DFT results

1. rutile (TiO₂): DFT-PBE a 4.647 Å, c 2.968 Å, mass per unit volume 4.139 g/cc, mean nearest-neighbour (NN) spacing 1.960 Å [experimental value: a = 4.59 Å (tP6), density = 4.26 g/cm³ (rutile, white pigment)]
2. CsSnBr2I in Amm2: PET-MAD-S 1.6 (machine-learned potential) ΔHf -1.38 eV per atom
3. ordered Si₀.₅Ge₀.₅ in P3m1: SevenNet-0 (machine-learned potential) incompressibility 71 GPa
4. GeSi3O8 in C2/m, +1.5% biaxial strain in the (010) plane: rigid-ion Morse (force field) total energy per atom referenced to zero strain 4.706 meV atom⁻¹, mean in-plane stress (negative in compression) 5.590 GPa